| compound | case | method | remark | result |
|---|---|---|---|---|
| wet-etch step in which F⁻(aq) cleaves the Si-Si bond of Si(GeH₃)₂(OH)-SiH₃ (cluster model of SiGe) | 3 further explicit waters, etchant at 1 mol/L, associative path | LC-ωPBE-D3(BJ)/SMD//B3LYP-D4 | this method missed its lab check; the change with temperature is unreliable | log10 of the per-bond transition state theory rate in s⁻¹ at 80 °C in 1 M etchant -2.3 |
| zircon-type HfO₄Si | V(Hf), charge +1, spin 1/2, about C1 symmetry, nucleus: O with 1 Si at 1.70 Å and 1 Hf at 2.34 Å, with the most spin | PBEsol on HSE06 geometries | the state is in doubt | isotropic part of the ¹⁷O hyperfine tensor -18.4 MHz; axial component of the ¹⁷O hyperfine tensor, (A∥ − A_iso)/2 -90.2 MHz; oxygen-17 quadrupole coupling constant (QCC) -8.82 MHz; Voronoi atomic spin population ρ 0.614 electrons |
| amorphous InGaZnO₄ generated with a cooling rate of 3 K/ps | O atom (of a hydroxyl; neighbours Ga at 1.98 Å (which has 5 O), Ga at 2.04 Å (5 O), Zn at 2.40 Å (5 O); H at 0.963 Å; 0.96 Å from the defect) at interstitial H (charge -1; as a hydroxyl; nearest metals Ga at 2.6 Å, Ga at 2.6 Å, Zn at 3.1 Å, Zn at 3.1 Å and Zn at 3.2 Å) | r2SCAN meta-GGA | such values missed their lab check; a learned potential made the glass; metals trap two of the electrons, and in HSE06 such forms are almost never as stable as charge +1; includes a lasting rearrangement of the glass | nuclear quadrupole coupling constant C_Q of ¹⁷O -7.65 MHz; electric field gradient asymmetry parameter 0.51 |
| amorphous In-Zn-O with In:Zn = 1:3 | O atom (bonded to 1 In and 3 Zn; 3.86 Å from the defect) at interstitial H (charge +1; as a hydroxyl; nearest metals Zn at 2.5 Å, Zn at 2.5 Å, Zn at 2.6 Å, Zn at 2.6 Å and Zn at 2.6 Å) | LAK on r²SCAN geometries | such values missed their lab check; a learned potential made the glass; includes a lasting rearrangement of the glass | nuclear quadrupole coupling constant C_Q of ¹⁷O -2.38 MHz |
| (415̄1) twin boundary in MoP of WC structure type | - | r2SCAN meta-GGA | not checked against measurements | GB energy 1.916 J/m²; V_exc/A 0.19 Å |
| gas-phase reaction Al(CH3CH(CH2)CH3)2(iPr-amd) → Al(CH3CH(CH2)CH3)(iPr-amd) + CH3CH(CH2)CH3 | iPr-amd: N,N'-diisopropylacetamidinate | rev-vdW-DF2//PBE0-D3(BJ) | not checked against measurements | enthalpy of reaction at 298 K 320.7 kJ mol⁻¹ |
| low quartz (O₂Si) | Hf(Si)–Oᵢ pair, charge -2, atom: Hf with 5 O at 1.96 to 2.07 Å, part of the defect | HSE06 ΔSCF on r²SCAN geometries | such values missed their lab check, which had only other elements; the frozen core may make Hf's shifts 10 to 20% too large | ΔEB(Hf 4f) relative to Hf_Si (q = 0) -2.37 eV |
| rutile TiO₂ codoped with 1 Sr_Ti and 2 Ta_Ti per 8 f.u. | lowest arrangement found, stress-free, space group Cm, the ideal rutile cell's axes a ≤ b | r²SCAN+rVV10 | not checked against measurements | a-axis length 4.851 Å; cell length b 4.851 Å; cell length c 3.071 Å; formula-unit volume 35.97 Å³; maximum lattice angle deviation from 90° 5.5 ° |
| SiH₂ on clean Ge(100)-p(2×2) with buckled dimers | coverage 0.78 per nm², intact | HSE06-D3//r²SCAN+rVV10 | the same calculation in r2SCAN+rVV10 missed its lab check | binding energy to the surface (negative if bound) -3.12 eV |
| amorphous In-Ga-Zn oxide (In:Ga:Zn = 2:1:1) | In atom (bonded to 5 O; 3.64 Å from the defect) at interstitial H (charge +1; as a hydroxyl; nearest metals Zn at 2.5 Å, Ga at 2.5 Å, In at 2.6 Å, Ga at 2.7 Å and In at 2.8 Å) | LAK on r²SCAN geometries | such values missed their lab check, which had only other elements; a learned potential made the glass | ¹¹⁵In quadrupole coupling C_Q (eQV_zz/h) -185 MHz |
| non-crystalline In–Ga–Zn oxide with [In]:[Ga]:[Zn] = 4:2:3 | O atom (neighbours Ga at 1.82 Å (which has 4 O), Zn at 2.04 Å (3 O), In at 2.10 Å (5 O); 2.38 Å from the defect) at an O vacancy (charge +2; the missing O was bonded to 2 In, 1 Ga and 1 Zn; nearest metals Zn at 1.8 Å, Ga at 2.5 Å, In at 2.6 Å, In at 2.7 Å and Zn at 3.5 Å) | HSE06 on r²SCAN geometries | such values missed their lab check; a learned potential made the glass; the structure isn't a minimum in HSE06 | nuclear quadrupole coupling constant C_Q of ¹⁷O 4.68 MHz; electric field gradient asymmetry parameter 0.16 |
| ZB AsIn | B(In), neutral, 1e20 defects/cm³ | HSE06 (partly with r²SCAN force constants) + T-matrix and Boltzmann transport | the same calculation in r2SCAN missed its lab check | average inverse relaxation time for phonon-defect scattering at 0.5 THz 0.11 ns⁻¹; average inverse relaxation time for phonon-defect scattering at 1 THz 2.7 ns⁻¹; average inverse relaxation time for phonon-defect scattering at 1.5 THz 27 ns⁻¹; average inverse relaxation time for phonon-defect scattering at 2 THz 65 ns⁻¹ |
| anatase TiO2 with 1 Hf for Ti in 8 formula units | stress-free, space group P-42m | r²SCAN+rVV10 | not checked against measurements | shortest unit-cell edge 3.800 Å; second-longest unit-cell edge 3.800 Å; longest lattice parameter 9.676 Å; formula-unit volume 34.92 Å³; largest deviation of an atom from its ideal position 0.11 Å |
| the gas-phase dissociative electron attachment e⁻ + Ir(dmae) → Ir + dmae⁻ | dmae: 2-dimethylaminoethoxo | PBE0-D3(BJ)//ωB97X-D3(BJ) | not checked against measurements | thermochemical onset at 0 K 1.56 eV |
| I atom loss from gaseous LaI₂(OH) to form LaI(OH) | - | ωB97M-V//ωB97X-D3(BJ) | not checked against measurements | 0 K bond dissociation energy 3.95 eV |
| the gas-phase reaction Si(NHMe)(OMe)3 → Si(OMe)3 + NHMe | - | ωB97M(2)//PBE0-D3(BJ) | not checked against measurements | bond dissociation enthalpy (BDE) at 298 K 457.8 kJ mol⁻¹ |